Calculated properties

compound & space group & functional & remark & result \\
\hline
R-3m Ge4As2Te7(0001) on R-3 SbI3(0001) & - & r2SCAN+rVV10 & - & work of separation 0.253 J/m²; shortest distance across 3.97 Å; interface dipole 0.286 eV \\
Sc5GeTe5 & C2/m & r2SCAN+rVV10 & - & work of adhesion to MgO(001) by r2SCAN+rVV10 0.61 J/m² \\
P-1 HfZrO4(110) [baddeleyite (110)] on R-3 ZnSnF6(11-20) & - & r2SCAN+rVV10 & - & work of separation 2.08 J/m²; shortest distance across 1.96 Å; interface dipole -3.01 eV \\
ZnTe(001)–α-FeSi$_{2}$ interface & - & r2SCAN meta-GGA & - & interface energy 1.73 J/m² \\
F-43m AlSb(111)B on P63/mmc MoSe2(0001) & - & r2SCAN+rVV10 with HSE06 band edges & - & valence offset (film less substrate) 0.910 eV; conduction offset (film less substrate) 1.06 eV \\
cubic Pt(100) on cubic NaI(100) & - & r2SCAN+rVV10 & - & shortest distance across 2.68 Å; interface dipole 2.37 eV \\
WSSe on WSeS & - & HSE06 with r2SCAN's spin-orbit shift & - & calculated lower sheet's gap 1.90 eV; calculated upper sheet's gap 1.90 eV \\
Cu on CdSe(10-10) & - & r2SCAN meta-GGA & - & interface energy 0.999 J/m² \\
monoclinic MoO$_{2}$(010) on cubic HfO$_{2}$(111) & - & r2SCAN+rVV10 & this method failed a lab check: work of separation & work of separation 1.01 J/m² \\
cubic ZnSe(110) with a rhombohedral CuGaO$_{2}$(01-12) overlayer & - & r2SCAN+rVV10 with HSE06 band edges & - & valence offset (film less substrate) -0.236 eV; conduction offset (film less substrate) -0.137 eV \\
monoclinic Lu$_{2}$WO$_{6}$(101) with an orthorhombic AlGaN$_{2}$(100) [wurtzite (11-20)] overlayer, lattice match 2 & - & r2SCAN+rVV10 with HSE06 band edges & - & valence offset (film less substrate) 1.18 eV; conduction offset (film less substrate) 0.830 eV \\
Si0.125Ge0.875/Si0.59375Ge0.28125Sn0.125 on Si0.03125Ge0.96875(001) & - & HSE06 + SOC & - & electron barrier from the first layer into the second -0.265 eV; hole barrier from the first layer into the second 0.218 eV; calculated first layer's gap 0.824 eV; calculated second layer's gap 0.777 eV \\